PBEsol gives Ruddlesden-Popper Ca2HfO4 (stress-free, space group Pbca, the ideal Ruddlesden-Popper cell's axes a ≤ b, single domain at 0 K and fixed strain) a lowest principal static permittivity of 14.5, a middle principal static permittivity of 20.3 and a highest principal static permittivity of 21.5.
r2SCAN+rVV10 with PBEsol's Born charges and ε∞ predicts that rutile TiO₂ with 1 Ti replaced by Sr and 2 O by F in a supercell of 16 formula units (lowest in energy of the configurations sampled, zero-stress P1 structure, undistorted rutile axes a ≤ b, monodomain at 0 K with strain held fixed) (remark: this method missed its lab check; the rutile cell can't hold a distortion that may lower it; undoped rutile TiO2 comes out much too soft) has a lowest principal static permittivity of 60.1, a middle principal static permittivity of 222 and a highest principal static permittivity of 740.
r2SCAN+rVV10 with PBEsol's Born charges and ε∞ predicts that Be-substituted rocksalt MgO (4 Be_Mg per 16-f.u. cell) (one quasi-random cell, (111) film at 0% biaxial strain, space group P1, pseudocubic axes a ≤ b ≤ c, single domain at 0 K and fixed strain) (remark: this method missed its lab check; for one orientation of the dopants; r2SCAN+rVV10 misses the rise in permittivity seen in real (Be,Mg)O films) has a lowest principal static permittivity of 8.69, a middle principal static permittivity of 9.09 and a highest principal static permittivity of 11.0.
PBEsol predicts that perovskite SrTiO₃:In,Ta (1 In_Ti + 1 Ta_Ti per 4 f.u.) (minimum-energy configuration among those sampled, fully optimized, P1 symmetry, a ≤ b ≤ c in pseudocubic notation, monodomain, clamped-cell response at 0 K) (remark: the same calculation in r2SCAN+rVV10 missed its lab check; the cell is polar, so this may be a frozen ferroelectric's response; omits the quantum motion that keeps real SrTiO3 non-polar) has a lowest principal static permittivity of 44.8, a middle principal static permittivity of 60.8 and a highest principal static permittivity of 85.3.
LDA predicts that anatase TiO₂:Hf (1 Hf_Ti per 8 f.u.) ((101) film at -2% biaxial strain, space group Cm, the ideal anatase cell's axes, single domain at 0 K and fixed strain) (remark: the same calculation in r2SCAN+rVV10 missed its lab check) has a lowest principal static permittivity of 21.7, a middle principal static permittivity of 38.9 and a highest principal static permittivity of 62.3.
r2SCAN+rVV10 with PBEsol's Born charges and ε∞ gives a (001) superlattice of rutile TiO2 and SiO2 (7 and 1 cation planes in turn, stress-free, space group C2/m, the ideal rutile cell's axes a ≤ b, single domain at 0 K and fixed strain) (remark: this method missed its lab check; undoped rutile TiO2 comes out much too soft) a lowest principal static permittivity of 94.2, a middle principal static permittivity of 106 and a highest principal static permittivity of 138.
PBEsol predicts that Al-substituted rutile TiO₂ (16-f.u. supercell, 2 Al_Ti, 1 oxygen vacancy) (P1 configuration, lowest in energy of those found, (100) film with biaxial strain η = +2%, ideal rutile setting, single domain at T = 0 K and constant strain) (remark: the same calculation in r2SCAN+rVV10 missed its lab check; the rutile cell can't hold a distortion that may lower it; the cell is polar, so this may be a frozen ferroelectric's response; undoped rutile TiO2 comes out much too soft) has a lowest principal static permittivity of 73.0, a middle principal static permittivity of 90.2 and a highest principal static permittivity of 99.6.
PBEsol gives perovskite-type CaZrO₃ ((111) layer, +2% equibiaxial strain, P21/c monodomain, pc axes a ≤ b ≤ c, constant-strain conditions at 0 K) (remark: not checked against measurements) a lowest principal static permittivity of 32.7, a middle principal static permittivity of 34.5 and a highest principal static permittivity of 75.9.
LDA gives rutile TiO₂ ((111) film coherently strained to IrO₂, space group Cm, ideal rutile axes with a ≤ b, single domain, constant strain, T = 0 K) (remark: the same calculation in r2SCAN+rVV10 missed its lab check; a very soft mode makes the permittivity uncertain normal to the film; functionals disagree on whether it's polar; its symmetry isn't settled; undoped rutile TiO2 comes out much too soft) a lowest principal static permittivity of 75.2, a middle principal static permittivity of 168 and a lower bound on the highest principal static permittivity of 620.
r2SCAN+rVV10 with PBEsol's Born charges and ε∞ gives perovskite SrZrO₃:Ba (6 Ba_Sr per 8 f.u.) (single quasirandom supercell, lattice fixed at its zero-stress parameters, P21/m phase, a ≤ b ≤ c in pseudocubic notation, single-domain state at 0 K) (remark: this method missed its lab check; its symmetry isn't settled) a lowest principal static permittivity of 40.7, a middle principal static permittivity of 49.0 and a highest principal static permittivity of 49.1.
LDA predicts that anatase TiO2 ((101) film at -2% biaxial strain, space group C2/m, the ideal anatase cell's axes, single domain at 0 K and fixed strain) (remark: the same calculation in r2SCAN+rVV10 missed its lab check) has a lowest principal static permittivity of 24.5, a middle principal static permittivity of 39.5 and a highest principal static permittivity of 59.9.
PBEsol gives TiO₂ (rutile phase, 8-f.u. supercell, 1 Ti replaced with Sn) (monodomain C2/m phase under (001) epitaxial strain of 0%, referred to ideal rutile axes a ≤ b, fixed-strain response at 0 K) (remark: the same calculation in r2SCAN+rVV10 missed its lab check; undoped rutile TiO2 comes out much too soft) a lowest principal static permittivity of 172, a middle principal static permittivity of 267 and a highest principal static permittivity of 406.